Computed values

At the RPBE level, ordinary Hf–O bond in the vicinity of the interface of amorphous HfO$_2$ on amorphous InGa$_3$Zn$_2$O$_8$ (3.0 Å into the amorphous HfO2 from interface 1, total charge 0, reaction: Hf-O + H2 → Hf-H + H-O) (remark: one path at one site in one model; the products have a lower arrangement; not checked against measurements) shows a reverse barrier of 0.27 eV.
According to rev-vdW-DF2//r2SCAN+rVV10, the etch step (*Si)SiF3 + HF(g) + NH3(g) → *SiH + NH3(g) + SiF4(g) (HF breaking the last Si-Si back bond, with NH3 as the proton's relay; once the site has reacted with 2 HF) on Si(110) with a single hydrogen atom chemisorbed on each first-layer silicon atom (supercell cross-section 1.25 nm²) (remark: r2SCAN+rVV10 missed its lab check on barriers; may include the relief of strain in an etched pit) has a reverse barrier (from the adsorbed products) of 2.40 eV.
According to r2SCAN+rVV10, a Si dangling bond (backed by two Si and one O) near the interface of SiO2 on Si(001) (1.2 Å into the Si from interface 1, total charge 0, reaction: Si• + NH3 → Si-NH2 + H) (remark: one path at one site in one model; the released atom ends up bonded, not free; an end point may not be fully relaxed; more than one step, with one saddle converged; the path dips below its end; not checked against measurements) has a reverse barrier of 0.59 eV.
At the r2SCAN+rVV10 level, the etch step (*Ge)2(*GeH)SiF + HF(g) + H2O(g) → (*Ge)2SiF2 + *GeH2 + H2O(g) (HF breaking the Si-Ge dimer bond, with H2O as the proton's relay) on Si$_{0.5}$Ge$_{0.5}$(100)-(2×1) with one H per dimer atom (bonded neighbors of one Si in the initial state: F (1.61 Å), Ge (2.38 Å), Ge (2.39 Å), Ge (2.45 Å), lateral cell area 1.22 nm²) (remark: this method missed its lab check on barriers; a higher saddle may lie on the way; a lower path may exist; one random arrangement of the alloy; the saddle covers only a later part of the step; the saddle covers only part of the step) shows a reverse barrier (from the adsorbed products) of 1.64 eV.